Ca2Ir4ZnSn3 (P-4m2) was studied in PET-OMAD-S (machine-learned potential) (remark: without LO-TO splitting), where its highest phonon wavenumber at q = 0 (without LO–TO splitting) equals 235 cm-1. KCaBi (P4/nmm) was studied in r2SCAN (remark: without LO-TO splitting), where its highest phonon wavenumber at q = 0 (without LO–TO splitting) equals 194 cm-1. Within PET-OMAD-S (machine-learned potential), In<sub>3</sub>Al<sub>4</sub>AsSb<sub>6</sub> (R3m, #160) (remark: without LO-TO splitting) is found to have a highest phonon wavenumber at q = 0 (without LO–TO splitting) of 323 cm-1. Pb<sub>3</sub>Sc<sub>4</sub>O<sub>9</sub> (R3, #146) was studied in SevenNet-0+D3(BJ) (machine-learned potential) (remark: without LO-TO splitting), where its highest phonon wavenumber at q = 0 (without LO–TO splitting) equals 706 cm-1. TaSiC<sub>2</sub> (P-4m2, #115) was studied in vdW-DF2 (remark: without LO-TO splitting), where its highest phonon wavenumber at q = 0 (without LO–TO splitting) equals 660 cm-1. MgYAu<sub>2</sub> (Amm2, #38) was studied in PET-OMAD-S (machine-learned potential) (remark: without LO-TO splitting), where its highest phonon wavenumber at q = 0 (without LO–TO splitting) equals 205 cm-1. Ge<sub>2</sub>N<sub>2</sub>O (Cmc2<sub>1</sub>, #36) (+2% uniaxial strain along [010]) was studied in PBEsol (remark: without LO-TO splitting), where its highest phonon wavenumber at q = 0 (without LO–TO splitting) equals 882 cm-1. Nb<sub>2</sub>RuAg<sub>3</sub> (P6<sub>3</sub>/mmc, #194) was studied in PBEsol (remark: without LO-TO splitting), where its highest phonon wavenumber at q = 0 (without LO–TO splitting) equals 354 cm-1. Within HISS, dimanganese nitride (Mn<sub>2</sub>N) (P6<sub>3</sub>/mmc, #194) (remark: without LO-TO splitting) is found to have a highest phonon wavenumber at q = 0 (without LO–TO splitting) of 662 cm-1. RbZnCoH6 (P312) was studied in r2SCAN (remark: without LO-TO splitting), where its highest phonon wavenumber at q = 0 (without LO–TO splitting) equals 1877 cm-1. Within MACE-MPA-0 (machine-learned potential), ZrSi<sub>4</sub>C<sub>5</sub> (R3m, #160) (remark: without LO-TO splitting) is found to have a highest phonon wavenumber at q = 0 (without LO–TO splitting) of 812 cm-1. CeRu2BP (Cmcm) was studied in MACE-MPA-0 (machine-learned potential) (remark: without LO-TO splitting), where its highest phonon wavenumber at q = 0 (without LO–TO splitting) equals 774 cm-1.